1. monoclinic HfZrO4 (HZO) in Pc, complex of F at the O position and an O vacancy defect, polar orthorhombic phase, Hf and Zr in alternate (001) planes, charge 0, spin 1/2, on the O site with 2 Hf and 1 Zr at a mean 2.11 Å and the O site with 2 Hf and 2 Zr at a mean 2.19 Å, about C1 symmetry, nucleus: Zr with 7 O at 2.03 to 2.30 Å, 3.56 Å from the atom with the most spin: HSE (remark: not checked against measurements) quadrupole coupling eQVzz/h of ⁹¹Zr 23.6 MHz, field-gradient asymmetry η 0.51
2. monoclinic zirconia, C interstitial, charge +1, spin 1/2, about C1 symmetry, nucleus: Zr with 7 O at 2.08 to 2.24 Å and 1 C at 2.39 Å, 2.39 Å from the atom with the most spin: HSE (remark: this charge is never the stable one) quadrupole coupling eQVzz/h of ⁹¹Zr 33.3 MHz, field-gradient asymmetry η 0.54, net spin on the atom (in its Voronoi cell) 0.110 electrons, net s spin on the atom (in its PAW sphere) 0.005 electrons, net p spin on the atom (in its PAW sphere) 0.001 electrons, net d spin on the atom (in its PAW sphere) 0.077 electrons